| crystal | case | method | remark | titanium 2p3/2 electron binding energy below the Fermi level after calibration against a single experimental peak [eV] |
|---|---|---|---|---|
| clean C54 TiSi2(001) surface | surface Ti atom (bonded to 8 Si, and to Cl of the adsorbate; level with the adsorbate-free surface's top heavy atom; one of 2 alike) beside intact adsorbed SiHCl3, θ = 0.64 nm⁻² | r2SCAN ΔSCF on r2SCAN+rVV10 geometries | its lab check passed, but had no case like this; the thin slab distorts; the surface is metastable, as it has a lower form; its calibration, in a metal, may not carry over; at best metastable, as a reacted form is lower | 453.85 |
| bare, unpassivated (100) TiN | surface Ti atom (bonded to 5 N, and to F of the adsorbate; 0.1 Å above the adsorbate-free surface's top heavy atom; one of 2 alike) beside reacted octafluorocyclobutane (split into C4F6 (on Ti) and 2 × F (on Ti)), θ = 0.86 nm⁻² | RPBE ΔSCF on r2SCAN+rVV10 geometries | its lab check passed, but had no case like this; its calibration, in a metal, may not carry over; other products may be lower | 455.49 |